DFT results

## amorphous InGaZnO_x (In/Ga/Zn molar ratio 4/2/3), Ga atom (bonded to 5 O at 1.85 to 2.31 Å), defect-free, quenched sample 6
LAK on r2SCAN geometries results
remark: such values missed their lab check; a learned potential made the glass
C_Q(⁷¹Ga): 17.0 MHz

## Ir (Fm-3m), Bi substituting for Ir at the (111) coherent twin boundary
PBEsol on r2SCAN geometries results
remark: not checked against measurements
segregation energy at the site closest to the fault plane (negative = bound): -0.117 eV